First-principles data

bare Si(100), with buckled dimers (p(2×2)), reaction GeH4 → GeH3* + H*, 1.18 nm² cell / rev-vdW-DF2//r²SCAN+rVV10 (remark: r2SCAN+rVV10 missed its lab check on barriers; a lower path may exist) / ΔE‡ (from the adsorbed state) 0.37 eV / ΔE$_{TS}$ (vs. separated reactants) -0.06 eV
SiO$_2$(101) surface (α-cristobalite) bearing 4.9 OH/nm² as single silanols, reaction O-SiMe2(NMe2)* + H → O-SiMe(NMe2)(CH2)* + H2 (hydrogen abstraction by a radical; following O-H* + SiMe2(NMe2)2 → O-SiMe2(NMe2)* + HNMe2; the grafted Si is bonded to one O of the surface), 1.63 nm² surface cell / RPBE//r²SCAN+rVV10 (remark: not checked against measurements) / transition-state energy relative to the adsorbed state 0.22 eV / relative energy of the transition state (zero = separated reactants) 0.30 eV / energy barrier of the reverse surface reaction, from adsorbed products 0.38 eV / overall reaction barrier, maximum energy rise from any state to a subsequent state, including product desorption 0.30 eV